DFT results

formula, space group, functional, remark, alloy formation enthalpy from the I4/m parent compounds Sc5SiSe4 and Sc5SiS4 [meV/atom]
Sc5SiSe2S2, C2/m, AM05, doubtful: it includes the strain energy of another functional's geometry, 9.229